Simulation summary

compound, space group, system, functional, ⁶⁹Ga quadrupole coupling constant [MHz], local spin population from Voronoi analysis [electrons]
wurtzite GaN, P63mc, "N on Ga's site, charge +1, spin 1/2, about C3v symmetry, nucleus: Ga with 4 N at 1.93 to 1.94 Å, 4.9 Å from the atom with the most spin", PBEsol on HSE06 geometries, 5.08, 0.002